Calculated properties

amorphous SiO2 with 4.1 Si-CH3 per nm², O atom (in a molecule with no bond to the surface; bonded to C and Si; one of 3 alike) of intact adsorbed (3-aminopropyl)triethoxysilane, coverage 0.69 per nm² | r²SCAN ΔSCF on r²SCAN+rVV10 geometries (remark: its lab check passed, but had no case like this; one small patch, and a learned potential made the glass) | O 1s binding energy (referenced to the vacuum level of the adsorbate-free surface, calibrated to one measured line): 536.94 eV | XPS chemical shift of O 1s from the substrate component: -0.40 eV | ΔBE_initial(O 1s) vs. substrate peak: -0.47 eV | screening component of the substrate-referenced oxygen 1s binding-energy shift: 0.07 eV
amorphous Al2O3 surface at a coverage of 7.2 F atoms per nm², O atom (bonded to H and C, and to Al of the surface) of intact adsorbed MeOH, adsorbate coverage of 0.90 per nm² | HSE06 ΔSCF on r²SCAN+rVV10 geometries (remark: its lab check passed, but had no case like this; one small patch, and a learned potential made the glass; the surface is metastable, as it has a lower form) | O 1s binding energy (referenced to the vacuum level of the adsorbate-free surface, calibrated to one measured line): 541.46 eV | XPS chemical shift of O 1s from the substrate component: 3.74 eV
a-InGaZnO4 functionalized with OH at 6.9 groups/nm², surface O atom (bonded to H and Ga, and to Si of the adsorbate; 0.5 Å below the adsorbate-free surface's top heavy atom) beside intact adsorbed SiCl4, adsorbate coverage of 0.86 per nm² | r²SCAN ΔSCF on r²SCAN+rVV10 geometries (remark: its lab check passed, but had no case like this; one small patch, and a learned potential made the glass; the surface is metastable, as it has a lower form; at best metastable, as a reacted form is lower) | O 1s binding energy (referenced to the vacuum level of the adsorbate-free surface, calibrated to one measured line): 538.07 eV | XPS chemical shift of O 1s from the substrate component: 3.53 eV | ΔBE_initial(O 1s) vs. substrate peak: 2.05 eV | screening component of the substrate-referenced oxygen 1s binding-energy shift: 1.48 eV
monoclinic HfO2(-111) hydroxylated to 2.3 bridged and 2.3 terminal OH groups/nm², O atom (in ClOS; bonded to S, and to Hf of the surface) of reacted SOCl2 (split into ClOS (on Hf and O) and Cl (on Hf)), adsorbate coverage of 0.76 per nm² | r²SCAN ΔSCF on r²SCAN+rVV10 geometries (remark: its lab check passed, but had no case like this; other products may be lower) | O 1s binding energy (referenced to the vacuum level of the adsorbate-free surface, calibrated to one measured line): 537.87 eV | XPS chemical shift of O 1s from the substrate component: 2.66 eV | ΔBE_initial(O 1s) vs. substrate peak: 2.08 eV | screening component of the substrate-referenced oxygen 1s binding-energy shift: 0.58 eV
hydroxylated monoclinic ZrO2(-111), with 4.5 bridging OH per nm², O atom (bonded to Mo; accepting an H bond from O) of intact adsorbed MoO2Cl2, coverage 0.75 per nm² | HSE06 ΔSCF on r²SCAN+rVV10 geometries (remark: its lab check passed, but had no case like this; a bond of the surface opens) | O 1s binding energy (referenced to the vacuum level of the adsorbate-free surface, calibrated to one measured line): 535.74 eV | XPS chemical shift of O 1s from the substrate component: 1.11 eV
Mo(110), with half a layer of O in threefold hollows (2×1), O atom (bonded to H and C; donating an H bond to O) of intact adsorbed acetylacetone (enol), coverage 0.89 per nm² | PBEsol ΔSCF on r²SCAN+rVV10 geometries (remark: its lab check passed, but had no case like this; at best metastable, as a reacted form is lower) | O 1s core-level binding energy (CLBE, Fermi-level reference, aligned to one measured peak): 532.78 eV
bare Ru(0001) slab, O atom (in C4H11OSi; bonded to C and Si) of reacted SiMe3(OEt) (split into C4H11OSi (on Ru) and CH3 (on Ru)), adsorbate coverage of 0.99 per nm² | PBEsol ΔSCF on r²SCAN+rVV10 geometries (remark: its lab check passed, but had no case like this; other products may be lower) | O 1s core-level binding energy (CLBE, Fermi-level reference, aligned to one measured peak): 531.36 eV
amorphous Ta2O5 with 4.7 OH per nm², surface O atom (bonded to H and Ta, and to Al of the adsorbate; 2.2 Å below the adsorbate-free surface's top heavy atom) beside the adsorbed product of the step O-H* + AlMe3 → O-AlMe2* + CH4, coverage 0.79 per nm² | PBEsol ΔSCF on r²SCAN+rVV10 geometries (remark: its lab check passed, but had no case like this; one small patch, and a learned potential made the glass; the surface is metastable, as it has a lower form; the product may have lower forms) | O 1s binding energy (referenced to the vacuum level of the adsorbate-free surface, calibrated to one measured line): 536.54 eV | XPS chemical shift of O 1s from the substrate component: 1.20 eV
bare RuAl(110), O atom (bonded to C and Ti) of intact adsorbed Ti(OMe)4, coverage 1.00 per nm² | RPBE ΔSCF on r²SCAN+rVV10 geometries (remark: its lab check passed, but had no case like this) | O 1s core-level binding energy (CLBE, Fermi-level reference, aligned to one measured peak): 530.92 eV
F-covered Si(100)-p(2×1) with all dimers doubly occupied (one F per dimer Si), O atom (in OH; bonded to H, and to Si of the surface; accepting an H bond from O) of reacted H2O2 (split into 2 × OH (on Si)), adsorbate coverage of 0.85 per nm² | PBEsol ΔSCF on r²SCAN+rVV10 geometries (remark: other products may be lower) | O 1s binding energy (referenced to the vacuum level of the adsorbate-free surface, calibrated to one measured line): 539.19 eV
bare bixbyite In2O3(111), surface O atom (bonded to H and 3 In; 0.1 Å above the adsorbate-free surface's top heavy atom) beside reacted acetic acid (split into C2H3O2 (on In) and H (on O)), coverage 0.56 per nm² | r²SCAN ΔSCF on r²SCAN+rVV10 geometries (remark: other products may be lower) | O 1s binding energy (referenced to the vacuum level of the adsorbate-free surface, calibrated to one measured line): 537.15 eV | XPS chemical shift of O 1s from the substrate component: 2.21 eV | ΔBE_initial(O 1s) vs. substrate peak: 1.05 eV | screening component of the substrate-referenced oxygen 1s binding-energy shift: 1.16 eV
a-HfO2/a-SiO2 between TiN(001) electrodes with 1.7 extra O atoms per nm², O atom (bonded to 1 Al at 1.89 Å, 2 Hf at 2.07 to 2.16 Å and 1 Ti at 2.22 Å; bonded to the added Al; 2.1 Å into the amorphous HfO2 from the electrode's outer plane) at Al on N's site (2.3 Å into the amorphous HfO2 from the electrode's outer plane) in a stack | LAK ΔSCF on r²SCAN geometries (remark: atoms' shifts narrowly missed their lab check; one small model of the interface; includes a wider rearrangement of the stack; atoms move off their sites; the oxide's binding energies are probably too high) | O 1s core-electron binding energy (CEBE) from the Fermi level, with one-line calibration to experiment: 531.90 eV
fully oxygen-covered TiN(111), with the O adatoms extending the N sublattice and a third of them carrying H, surface O atom (bonded to 3 Ti; level with the adsorbate-free surface's top heavy atom) beside reacted N2O (split into N2 (with no bond to the surface) and O (on Ti)), adsorbate coverage of 1.08 per nm² | r²SCAN ΔSCF on r²SCAN+rVV10 geometries (remark: its lab check passed, but had no case like this; an idealized termination; other products may be lower) | O 1s core-level binding energy (CLBE, Fermi-level reference, aligned to one measured peak): 530.37 eV
TiN(001)/m-HfO2(010)/TiN(001) stack with 3.7 extra O atoms per nm², O atom (bonded to 4 Hf at 2.15 to 2.40 Å; 4.3 Å into the monoclinic HfO2(010) from the electrode's outer plane) in a stack | LAK ΔSCF on r²SCAN geometries (remark: atoms' shifts narrowly missed their lab check; one small model of the interface; the oxide's binding energies are probably too high) | O 1s core-electron binding energy (CEBE) from the Fermi level, with one-line calibration to experiment: 531.15 eV
W(110)/m-HfO2(010)/W(110) (+5.6 O/nm²), O atom (bonded to 2 Hf at 2.00 to 2.06 Å and 1 W at 2.01 Å; 1.9 Å into the monoclinic HfO2(010) from the electrode's outer plane) in a stack | PBEsol ΔSCF on r²SCAN geometries (remark: atoms' shifts narrowly missed their lab check; one small model of the interface; the oxide's binding energies are probably too high) | O 1s core-electron binding energy (CEBE) from the Fermi level, with one-line calibration to experiment: 530.62 eV
NH2/NH-terminated β-Si3N4(0001) with 6.0 NH2 nm⁻² and 6.0 NH nm⁻², O atom (in C8H8O2Ru; bonded to C; one of 2 alike) of the adsorbed product of the step Ru(chd)(CO)3 → Ru(chd)(CO)2* + CO (chd = 1,3-cyclohexadiene), adsorbate coverage of 0.67 per nm² | r²SCAN ΔSCF on r²SCAN+rVV10 geometries (remark: its lab check passed, but had no case like this; the product may have lower forms) | O 1s binding energy (referenced to the vacuum level of the adsorbate-free surface, calibrated to one measured line): 536.75 eV
bare Rh(111) slab, O atom (bonded to 2 H, and to Rh of the surface) of intact adsorbed H2O, adsorbate coverage of 1.01 per nm² | RPBE ΔSCF on r²SCAN+rVV10 geometries | O 1s core-level binding energy (CLBE, Fermi-level reference, aligned to one measured peak): 533.07 eV
clean AlN(10-10), O atom (bonded to H and C; donating an H bond to N) of intact adsorbed acetic acid, adsorbate coverage of 1.08 per nm² | HSE06 ΔSCF on r²SCAN+rVV10 geometries (remark: its lab check passed, but had no case like this; at best metastable, as a reacted form is lower) | O 1s binding energy (referenced to the vacuum level of the adsorbate-free surface, calibrated to one measured line): 536.25 eV